Computed values

ScPt2In (space group Cmcm) was studied in r2SCAN, where its λ_ep equals 0.394 and its electronic mean free path at room temperature equals 7.374 nm.

beta-BeO (under biaxial strain of +1.2% in the (100) plane) was studied in RS-DDH, where its calculated E_gap equals 10.39 eV. Experiment gives unstrained BeO (P63mc) a band gap of 10.6 eV.